Calculated properties

r2SCAN+rVV10 run on amorphous Si3N4 with 4.3 NH2 and 4.3 NH per nm², reaction Ru(dmbd)(CO)3 → RuC9H10O3(NH2)* (in which the surface's Si-N bond parts, with what it took from the surface in brackets; Ru(dmbd)(CO)3 = tricarbonyl(2,3-dimethylbutadiene)ruthenium) at a full inhibitor layer of acetic acid (bound by AcOH + NH2* → C2H3O2* + NH3; 4.3 per nm²), 1.16 nm² cell (remark: one patch of a glass that a learned potential made; the slab has a lower form) finished: Bader charge of the reacting Si atom at the transition state = 3.18 e, Bader charge of the reacting N atom at the transition state = -1.65 e, Bader charge of the reacting C atom at the transition state = 1.01 e, Bader charge of the reacting O atom at the transition state = -1.29 e
r2SCAN+rVV10 run on α-cristobalite SiO2(101) with a single-silanol density of 4.9 nm⁻², reaction O-SiHCl2* + H → O-SiCl2* + H2 (hydrogen abstraction by a radical; following O-H* + SiHCl3 → O-SiHCl2* + HCl; the grafted Si is bonded to one O of the surface), 1.63 nm² supercell (remark: charges from the smooth valence density) finished: Bader charge of the reacting Si atom at the transition state = 2.86 e